Calculated properties

gaseous InF2(C2H5)
functional: rev-vdW-DF2//r²SCAN+rVV10
remark: only r2SCAN+rVV10 has a lab check's verdict
dimerisation energy (per dimer, negative if bound): -1.91 eV

gaseous AlI3
functional: RPBE//r²SCAN+rVV10
remark: only r2SCAN+rVV10 has a lab check's verdict
dimerisation energy (per dimer, negative if bound): -0.63 eV

gaseous GaHF2
functional: ωB97M-V//r²SCAN+rVV10
remark: only r2SCAN+rVV10 has a lab check's verdict
dimerisation energy (per dimer, negative if bound): -1.77 eV